First-principles data

When Sc2InAlN4 (P4/mmm, #123) is calculated with PET-OMAD-S (machine-learned potential), the formation energy is -1.23 eV per atom. When Sc2BiFeO6 (R3, #146) is calculated with PBEsol, the lattice constant a is 5.428 Å, the lattice constant c is 14.22 Å, the density is 6.190 g/cm³, the mean distance to the nearest neighbour is 2.043 Å, the shortest distance from Bi to its first shell of neighbours is 2.352 Å and the longest distance from Bi to its first shell of neighbours is 2.369 Å. We ran PBE on GaAl2Sb3 (P3m1, #156) (uniaxial strain ε = +1.2% along [0001]) (remark: without LO-TO splitting) and found that its highest zone-center phonon frequency is 309 cm⁻¹. We ran GLLB-SC on SrZrO3 (Imma, #74) and found that its calculated smallest direct gap is 6.829 eV. When YAl4BN6 (P3m1, #156) is calculated with SevenNet-0 (machine-learned potential) (remark: without LO-TO splitting), the highest zone-center phonon frequency is 1153 cm⁻¹. When SnPbHf2O6 (Amm2, #38) ((010) in-plane biaxial strain of -1%) is calculated with r²SCAN, the lattice constant a is 8.085 Å, the lattice constant b is 5.877 Å, the lattice constant c is 5.884 Å, the density is 9.252 g/cm³, the mean distance to the nearest neighbour is 2.066 Å and the shortest distance from Sn to its first shell of neighbours is 2.149 Å. When InGaAs2 (R-3m) is calculated with CHGNet 0.3.0 (machine-learned potential), the lowest optical phonon at the zone centre (negative if imaginary) is -114.6 cm⁻¹. When Ti2InN (P6_3/mmc, #194) (uniaxial strain ε = +3% along [0001]) is calculated with PBEsol, the density of states within about 0.2 eV of the Fermi level is 0.472 states/eV per atom.